Relaxed structures from a DFT study of cyclo[CH(CH2CH3)CH2CH2CH2CH2] adsorbed on Rh(100)

They can include metastable forms and reference structures, such as a clean host or a free molecule. Learned potentials proposed many of the starting structures, and made any amorphous part.

A slab (C7H14Rh80), relaxed in rev-vdW-DF2 with the first 48 atoms held:
101
Lattice="10.7803 0 0 0 10.7803 0 0 0 25" pbc="T T F"
Rh 0 0 6
Rh 2.695 0 6
Rh 5.39 0 6
Rh 8.085 0 6
Rh 0 2.695 6
Rh 2.695 2.695 6
Rh 5.39 2.695 6
Rh 8.085 2.695 6
Rh 0 5.39 6
Rh 2.695 5.39 6
Rh 5.39 5.39 6
Rh 8.085 5.39 6
Rh 0 8.085 6
Rh 2.695 8.085 6
Rh 5.39 8.085 6
Rh 8.085 8.085 6
Rh 1.347 1.347 7.906
Rh 4.043 1.347 7.906
Rh 6.738 1.347 7.906
Rh 9.433 1.347 7.906
Rh 1.347 4.043 7.906
Rh 4.043 4.043 7.906
Rh 6.738 4.043 7.906
Rh 9.433 4.043 7.906
Rh 1.347 6.738 7.906
Rh 4.043 6.738 7.906
Rh 6.738 6.738 7.906
Rh 9.433 6.738 7.906
Rh 1.347 9.433 7.906
Rh 4.043 9.433 7.906
Rh 6.738 9.433 7.906
Rh 9.433 9.433 7.906
Rh 0 0 9.811
Rh 2.695 0 9.811
Rh 5.39 0 9.811
Rh 8.085 0 9.811
Rh 0 2.695 9.811
Rh 2.695 2.695 9.811
Rh 5.39 2.695 9.811
Rh 8.085 2.695 9.811
Rh 0 5.39 9.811
Rh 2.695 5.39 9.811
Rh 5.39 5.39 9.811
Rh 8.085 5.39 9.811
Rh 0 8.085 9.811
Rh 2.695 8.085 9.811
Rh 5.39 8.085 9.811
Rh 8.085 8.085 9.811
Rh 1.348 1.347 11.734
Rh 4.042 1.346 11.737
Rh 6.738 1.348 11.73
Rh 9.434 1.348 11.732
Rh 1.348 4.04 11.733
Rh 4.043 4.042 11.732
Rh 6.739 4.043 11.731
Rh 9.433 4.043 11.733
Rh 1.347 6.738 11.731
Rh 4.044 6.739 11.734
Rh 6.739 6.738 11.732
Rh 9.432 6.737 11.733
Rh 1.348 9.434 11.734
Rh 4.042 9.434 11.741
Rh 6.737 9.433 11.733
Rh 9.433 9.432 11.732
Rh 2.696 5.389 13.55
Rh 2.688 0.001 13.574
Rh 5.398 0.007 13.56
Rh 8.086 0 13.556
Rh 10.776 0 13.556
Rh 2.692 2.705 13.569
Rh 5.399 2.697 13.553
Rh 8.086 2.695 13.556
Rh 10.775 2.694 13.557
Rh 0.002 5.39 13.558
Rh 5.389 5.388 13.557
Rh 8.085 5.39 13.558
Rh 2.687 8.072 13.567
Rh 5.4 8.082 13.563
Rh 8.087 8.086 13.556
Rh 10.776 8.086 13.555
H 2.794 8.064 15.69
H 2.669 10.736 15.654
H 2.898 2.538 15.754
H 5.121 8.394 15.996
H 5.013 10.766 16.048
C 3.165 2.426 16.835
C 3.065 8.254 16.768
C 2.927 10.657 16.761
H 4.263 2.377 16.887
C 4.515 8.761 16.853
C 4.424 10.308 16.871
H 1.157 9.354 16.954
H 1.4 1.285 17.328
H 2.831 3.347 17.333
H 2.895 7.296 17.28
C 2.208 9.408 17.281
C 2.496 1.185 17.412
H 5.011 8.382 17.759
H 4.836 10.717 17.81
H 2.215 9.423 18.387
H 2.723 1.116 18.493

A slab (C7H14Rh80), relaxed in rev-vdW-DF2 with the first 48 atoms held:
101
Lattice="10.7803 0 0 0 10.7803 0 0 0 25" pbc="T T F"
Rh 0 0 6
Rh 2.695 0 6
Rh 5.39 0 6
Rh 8.085 0 6
Rh 0 2.695 6
Rh 2.695 2.695 6
Rh 5.39 2.695 6
Rh 8.085 2.695 6
Rh 0 5.39 6
Rh 2.695 5.39 6
Rh 5.39 5.39 6
Rh 8.085 5.39 6
Rh 0 8.085 6
Rh 2.695 8.085 6
Rh 5.39 8.085 6
Rh 8.085 8.085 6
Rh 1.347 1.347 7.906
Rh 4.043 1.347 7.906
Rh 6.738 1.347 7.906
Rh 9.433 1.347 7.906
Rh 1.347 4.043 7.906
Rh 4.043 4.043 7.906
Rh 6.738 4.043 7.906
Rh 9.433 4.043 7.906
Rh 1.347 6.738 7.906
Rh 4.043 6.738 7.906
Rh 6.738 6.738 7.906
Rh 9.433 6.738 7.906
Rh 1.347 9.433 7.906
Rh 4.043 9.433 7.906
Rh 6.738 9.433 7.906
Rh 9.433 9.433 7.906
Rh 0 0 9.811
Rh 2.695 0 9.811
Rh 5.39 0 9.811
Rh 8.085 0 9.811
Rh 0 2.695 9.811
Rh 2.695 2.695 9.811
Rh 5.39 2.695 9.811
Rh 8.085 2.695 9.811
Rh 0 5.39 9.811
Rh 2.695 5.39 9.811
Rh 5.39 5.39 9.811
Rh 8.085 5.39 9.811
Rh 0 8.085 9.811
Rh 2.695 8.085 9.811
Rh 5.39 8.085 9.811
Rh 8.085 8.085 9.811
Rh 1.347 1.35 11.731
Rh 4.043 1.347 11.734
Rh 6.739 1.347 11.733
Rh 9.432 1.348 11.733
Rh 1.348 4.043 11.735
Rh 4.041 4.042 11.733
Rh 6.738 4.043 11.732
Rh 9.434 4.043 11.733
Rh 1.347 6.735 11.733
Rh 4.042 6.737 11.732
Rh 6.738 6.74 11.734
Rh 9.433 6.737 11.733
Rh 1.347 9.431 11.73
Rh 4.044 9.433 11.734
Rh 6.738 9.434 11.741
Rh 9.43 9.432 11.736
Rh 2.686 10.776 13.55
Rh 0.006 0 13.553
Rh 5.381 0.01 13.572
Rh 8.097 0.009 13.571
Rh 2.695 2.694 13.561
Rh 5.394 2.701 13.554
Rh 8.085 2.699 13.556
Rh 10.779 2.693 13.558
Rh 0 5.39 13.558
Rh 2.696 5.392 13.558
Rh 5.39 5.388 13.555
Rh 8.084 5.389 13.556
Rh 0.002 8.086 13.557
Rh 2.692 8.086 13.556
Rh 5.383 8.074 13.562
Rh 8.089 8.077 13.564
H 5.395 10.752 15.581
H 8.013 10.744 15.757
H 5.401 8.399 15.926
H 3.673 1.809 16.034
H 7.784 8.394 15.985
H 3.269 10.161 16.676
C 5.395 10.464 16.688
C 5.804 8.985 16.784
C 7.35 8.958 16.84
C 7.793 10.433 16.816
H 6.609 1.504 17.018
C 3.613 1.478 17.09
C 4.004 0.008 17.215
C 6.577 0.441 17.303
H 2.581 1.649 17.428
H 8.717 10.63 17.378
H 4.276 2.132 17.677
H 5.362 8.534 17.689
H 7.706 8.453 17.75
H 3.957 10.476 18.276
H 6.504 0.39 18.406

A slab (C7H14Rh80), relaxed in rev-vdW-DF2 with the first 48 atoms held:
101
Lattice="10.7803 0 0 0 10.7803 0 0 0 25" pbc="T T F"
Rh 0 0 6
Rh 2.695 0 6
Rh 5.39 0 6
Rh 8.085 0 6
Rh 0 2.695 6
Rh 2.695 2.695 6
Rh 5.39 2.695 6
Rh 8.085 2.695 6
Rh 0 5.39 6
Rh 2.695 5.39 6
Rh 5.39 5.39 6
Rh 8.085 5.39 6
Rh 0 8.085 6
Rh 2.695 8.085 6
Rh 5.39 8.085 6
Rh 8.085 8.085 6
Rh 1.347 1.347 7.906
Rh 4.043 1.347 7.906
Rh 6.738 1.347 7.906
Rh 9.433 1.347 7.906
Rh 1.347 4.043 7.906
Rh 4.043 4.043 7.906
Rh 6.738 4.043 7.906
Rh 9.433 4.043 7.906
Rh 1.347 6.738 7.906
Rh 4.043 6.738 7.906
Rh 6.738 6.738 7.906
Rh 9.433 6.738 7.906
Rh 1.347 9.433 7.906
Rh 4.043 9.433 7.906
Rh 6.738 9.433 7.906
Rh 9.433 9.433 7.906
Rh 0 0 9.811
Rh 2.695 0 9.811
Rh 5.39 0 9.811
Rh 8.085 0 9.811
Rh 0 2.695 9.811
Rh 2.695 2.695 9.811
Rh 5.39 2.695 9.811
Rh 8.085 2.695 9.811
Rh 0 5.39 9.811
Rh 2.695 5.39 9.811
Rh 5.39 5.39 9.811
Rh 8.085 5.39 9.811
Rh 0 8.085 9.811
Rh 2.695 8.085 9.811
Rh 5.39 8.085 9.811
Rh 8.085 8.085 9.811
Rh 1.348 1.346 11.733
Rh 4.043 1.349 11.732
Rh 6.737 1.349 11.731
Rh 9.432 1.348 11.73
Rh 1.348 4.043 11.732
Rh 4.044 4.042 11.733
Rh 6.737 4.043 11.733
Rh 9.432 4.043 11.732
Rh 1.347 6.738 11.734
Rh 4.043 6.737 11.731
Rh 6.74 6.738 11.733
Rh 9.433 6.738 11.734
Rh 1.346 9.431 11.74
Rh 4.041 9.434 11.734
Rh 6.738 9.434 11.732
Rh 9.434 9.432 11.737
Rh 5.391 8.086 13.55
Rh 2.698 0.009 13.563
Rh 8.084 0.009 13.553
Rh 10.774 0.008 13.56
Rh 0 2.696 13.556
Rh 2.695 2.696 13.556
Rh 5.39 2.694 13.558
Rh 8.086 2.696 13.556
Rh 0 5.386 13.556
Rh 2.694 5.386 13.555
Rh 5.39 5.392 13.558
Rh 8.086 5.385 13.557
Rh -0.001 8.078 13.574
Rh 2.708 8.077 13.567
Rh 8.075 8.082 13.569
Rh 5.392 10.779 13.557
H 0.047 8.045 15.649
H 2.72 8.17 15.686
H 8.245 8.272 15.751
H 2.384 10.493 16.006
H 0.013 10.385 16.065
C 0.126 8.294 16.759
C 2.529 8.433 16.766
C 8.358 8.529 16.836
H 1.431 6.523 16.936
H 8.405 9.627 16.898
C 0.474 9.79 16.881
C 2.02 9.882 16.861
H 9.5 6.76 17.311
C 1.376 7.571 17.272
H 7.436 8.189 17.33
H 3.487 8.261 17.277
C 9.599 7.855 17.406
H 0.066 10.192 17.825
H 2.4 10.374 17.769
H 1.361 7.569 18.378
H 9.668 8.071 18.489

A slab (C7H14Rh80), relaxed in rev-vdW-DF2 with the first 48 atoms held:
101
Lattice="10.7803 0 0 0 10.7803 0 0 0 25" pbc="T T F"
Rh 0 0 6
Rh 2.695 0 6
Rh 5.39 0 6
Rh 8.085 0 6
Rh 0 2.695 6
Rh 2.695 2.695 6
Rh 5.39 2.695 6
Rh 8.085 2.695 6
Rh 0 5.39 6
Rh 2.695 5.39 6
Rh 5.39 5.39 6
Rh 8.085 5.39 6
Rh 0 8.085 6
Rh 2.695 8.085 6
Rh 5.39 8.085 6
Rh 8.085 8.085 6
Rh 1.347 1.347 7.906
Rh 4.043 1.347 7.906
Rh 6.738 1.347 7.906
Rh 9.433 1.347 7.906
Rh 1.347 4.043 7.906
Rh 4.043 4.043 7.906
Rh 6.738 4.043 7.906
Rh 9.433 4.043 7.906
Rh 1.347 6.738 7.906
Rh 4.043 6.738 7.906
Rh 6.738 6.738 7.906
Rh 9.433 6.738 7.906
Rh 1.347 9.433 7.906
Rh 4.043 9.433 7.906
Rh 6.738 9.433 7.906
Rh 9.433 9.433 7.906
Rh 0 0 9.811
Rh 2.695 0 9.811
Rh 5.39 0 9.811
Rh 8.085 0 9.811
Rh 0 2.695 9.811
Rh 2.695 2.695 9.811
Rh 5.39 2.695 9.811
Rh 8.085 2.695 9.811
Rh 0 5.39 9.811
Rh 2.695 5.39 9.811
Rh 5.39 5.39 9.811
Rh 8.085 5.39 9.811
Rh 0 8.085 9.811
Rh 2.695 8.085 9.811
Rh 5.39 8.085 9.811
Rh 8.085 8.085 9.811
Rh 1.347 1.349 11.734
Rh 4.042 1.348 11.734
Rh 6.738 1.345 11.731
Rh 9.434 1.348 11.733
Rh 1.347 4.042 11.741
Rh 4.041 4.043 11.734
Rh 6.738 4.044 11.73
Rh 9.435 4.043 11.735
Rh 1.347 6.736 11.734
Rh 4.044 6.739 11.731
Rh 6.738 6.74 11.732
Rh 9.432 6.738 11.733
Rh 1.347 9.433 11.732
Rh 4.044 9.433 11.733
Rh 6.737 9.433 11.735
Rh 9.431 9.433 11.733
Rh 5.39 0.001 13.561
Rh 8.086 0.002 13.558
Rh 2.704 2.685 13.573
Rh 5.399 2.699 13.55
Rh 8.079 2.695 13.553
Rh 10.768 2.686 13.57
Rh 2.703 5.403 13.562
Rh 5.393 5.39 13.556
Rh 8.083 5.389 13.557
Rh 10.774 5.399 13.564
Rh 0.001 8.087 13.556
Rh 2.695 8.088 13.555
Rh 5.389 8.084 13.558
Rh 8.085 8.085 13.558
Rh 0 10.776 13.556
Rh 2.692 10.775 13.554
H 2.666 2.801 15.59
H 0.048 2.766 15.759
H 0.242 5.123 15.943
H 2.625 5.159 15.902
H 4.424 1.006 16.066
C 2.658 3.103 16.692
H 4.777 3.447 16.688
C 0.26 3.099 16.813
C 0.68 4.58 16.812
C 2.226 4.577 16.765
H 1.472 1.27 17.05
C 4.471 1.347 17.119
C 4.052 2.811 17.229
C 1.487 2.338 17.316
H 10.117 2.898 17.376
H 5.504 1.199 17.464
H 3.817 0.687 17.709
H 2.656 5.048 17.665
H 0.309 5.1 17.708
H 4.087 3.134 18.287
H 1.556 2.41 18.419
